Calculated properties

Rb4PtAs2 (R-3m) was studied in HSE06 (remark: doubtful: it includes the strain energy of another functional's geometry), where its formation energy equals -0.39 eV per atom.
Within HSE06, CuCdHgAlSe4 (I-4) is found to have a calculated band gap of 1.21 eV.
The (001) surface of IrNiO4 (P2/c) (5.0 Å film) was studied in LDA (remark: doubtful), where its work function equals 5.98 eV.
The (110) surface of Cs2HfCl4Br2 (C2/m) (12.7 Å film) was studied in HSE06, where its electron affinity equals 1.76 eV.
Within PBEsol, orthorhombic perovskite cadmium metastannate is found to have a volume of 12.2 Å³ per atom.
Within PBEsol, SrPtCuAs2 (P4/nmm) (remark: without LO-TO splitting) is found to have a highest zone-center phonon frequency of 217 cm⁻¹.
A Pb atom occupying an Al lattice site (PbAl) in chalcopyrite silver aluminium diselenide (1/10 substitution) was studied in BLYP (remark: doubtful: it includes the strain energy of another functional's geometry), where its substitution energy equals 2.23 eV.
Within PBEsol, the (11-20) surface plane of LaSc2NO2 (P-3m1) (4.8 Å slab) is found to have a calculated band gap of 0.00 eV.